{"compound": "β-moly disilicide", "space_group": "P6222", "system": "(0001) surface, thickness t = 11.0 Å", "method": "vdW-DF-C09", "electron work function [eV]": 4.22, "observed": "MoSi2 (I4/mmm): work function 4.73 eV"}